Computed values

Within PBEsol, tetragonal TaSrNO2 in I4cm, no. 108 (remark: doubtful) is found to have an average high-frequency dielectric constant of 6.460 and an orientationally averaged refractive index in the long-wavelength limit of 2.542.

Within PBEsol, tetragonal Li2AgNaRb4Te4 in I-42m, no. 121 is found to have an average high-frequency dielectric constant of 5.004 and an orientationally averaged refractive index in the long-wavelength limit of 2.237.